First-principles data

Task: estimate the r2SCAN meta-GGA result for Li2SrSiS4 [I-42m].
Answer: formation energy -1.58 eV per atom

Q: What does r2SCAN+rVV10 give for triclinic Pb15MnS48 [P1]?
A: The formation energy is -0.26 eV per atom.

Task: estimate the r2SCAN meta-GGA result for Na2TeO4 [Pbcn].
Answer: formation energy -1.58 eV per atom
Experimentally, Na2TeO4 (phase not stated) has a formation enthalpy of -1270.7 kJ/mol (298 K).

Task: estimate the r2SCAN meta-GGA result for Ti4Ni2P3 [Amm2].
Answer: formation energy -1.13 eV per atom

Q: What does r2SCAN meta-GGA give for Ir7In [Fm-3m]?
A: The formation energy is 0.01 eV per atom.

Task: estimate the r2SCAN+U result for trirutile Ta2VO6.
Answer: formation energy -3.03 eV per atom

Task: estimate the r2SCAN+rVV10 result for tetragonal PbLa5Te4 [I4/m].
Answer: formation energy -1.68 eV per atom

Task: estimate the r2SCAN+U result for monoclinic Cu2NiMnO4 [P2/m].
Answer: formation energy -1.26 eV per atom